DFT results

According to WC, TiPdNiSn in F-43m has a computed band gap of 0.00 eV.

At the r2SCAN+D3(BJ) level, Bi2SbSe3 in P-3m1 shows a lattice constant a of 4.173 Å and a lattice constant c of 23.39 Å.

According to r²SCAN, the (010) face of CaMn2Bi2 in P21/m (film 6.1 angstroms in thickness) (remark: not the ground state) has a density of states within about 0.2 eV of the Fermi level of 0.556 states/eV per atom, a spin polarisation near the Fermi level of 3.86 % and a largest spin moment on one atom of 4.014 μB.

According to r²SCAN, a neutral N vacancy (site 3 of 5) in Ta3W2N5 in Amm2 (50-atom cell) has a density of states within about 0.4 eV of the Fermi level of 0.309 states/eV per atom.

At the HISS level, BaSr4Zn in P4/mmm shows a computed band gap of 0.00 eV.

At the r²SCAN level, Mg4IrRhGe2 in P-6m2 shows a formation energy of -0.52 eV per atom.

According to r²SCAN, the neutral H interstitial (H(i)) in Y3PtAuAgIn3 in P3 (27-atom simulation cell, with respect to the elemental phases) has a formation energy of -0.38 eV.

According to GGA-PBEsol, a Ni atom occupying a Pt lattice site (Ni(Pt)) in Sc4RhPt2Pd in R-3m (1 in every 8 substituted) has a density of states within about 0.4 eV of the Fermi level of 0.626 states/eV per atom.

At the MACE-MPA-0 (machine-learned potential) level, a neutral Sc antisite on the Co site (Sc(Co)) in ScCoIn5 in P4/mmm (28-atom simulation cell, with respect to the elemental phases) shows a formation energy of 0.60 eV.

According to MACE-MPA-0 (machine-learned potential), ZrPd4Zn5 in P4/mmm has a lowest optical phonon at the zone centre (negative if imaginary) of 53.54 cm⁻¹.

At the PET-OMAD-S (machine-learned potential) level, a neutral Hf antisite on the Pt site (Hf(Pt)) in MgHfPt2Sb2 in Fdd2 (24-atom simulation cell, with respect to the elemental phases) shows a formation energy of 4.36 eV.

At the HSEsol level, the (101) face of Ba3Ti2O6 in I4/mmm (film 11.7 angstroms in thickness) (remark: doubtful: it includes the strain energy of another functional's geometry) shows a surface energy of 0.95 J/m².

According to BEEF-vdW, a neutral Te vacancy in In2SbTe in P4/mmm (32-atom cell, from the pure elements) (remark: doubtful: it includes the strain energy of another functional's geometry) has a formation energy of 1.03 eV.

At the r²SCAN level, a neutral In-on-Bi antisite in In9SnBi2 in P4/mmm (24-atom cell) shows a mean outward shift of the defect site's first shell of neighbours of -0.019 Å.

According to PET-MAD-S 1.6 (machine-learned potential), a neutral Ge vacancy (V(Ge)) (site 3 of 3) in SnGe5Te6 in Pm (24-atom simulation cell, with respect to the elemental phases) has a formation energy of 0.09 eV.

At the LAK level, PtAuB2 in F222 shows a density of states within about 0.4 eV of the Fermi level of 0.273 states/eV per atom.

According to r2SCAN+D3(BJ)-ATM, P substituting for Mg in MgCu2O3 in Pmmn (1 in 8) has a density of states within about 0.4 eV of the Fermi level of 0.428 states/eV per atom.

According to GGA-PBEsol, a Fe atom occupying a Cu lattice site (Fe(Cu)) in CuO in I4/m (1 in every 16 substituted) (remark: doubtful) has a substitution energy of -0.96 eV.

At the r2SCAN+SOC level, a neutral Sc self-interstitial (Sc(i)) in Sc4InN3 in P63/mmc (48-atom simulation cell, with respect to the elemental phases) (remark: doubtful: it includes the strain energy of another functional's geometry) shows a formation energy of 2.89 eV.

According to GGA-PBEsol, the (110) face of Pt2Cu3 in P42/m (film 8.2 angstroms in thickness) has a surface energy of 2.20 J/m².

According to vdW-DF-cx, the (010) surface of AgGe2As3 in Cc (6.1 Å film) has a work function of 4.84 eV.

According to r²SCAN, CsKS in P4/nmm has a hole mass (harmonic mean over directions) of 1.851 m_e.

At the r²SCAN level, the (010) face of Sc3AsTe3 in P21/m (film 7.9 angstroms in thickness) shows an electron affinity of 4.44 eV.

According to GGA-PBEsol, a (001)-oriented film of In6GaBi2 (~8 Å thick, indexed on the ordered crystal's axes, outermost In replaced by Mg) has a work function of 3.62 eV.